DFT results

- Co3RhAl4 (Im-3m): PBE cell parameter a 5.793 Å, crystal density 6.622 g/cm3, mean nearest-neighbour distance 2.508 Å, shortest Al–neighbor distance in the first coordination shell 2.508 Å, first-shell Al bond distance (max.) 2.508 Å
- HfZrBi2Br2, sheet: PBE electronic DOS in a window of about ±0.2 eV centered on the Fermi energy 0.513 states/eV per atom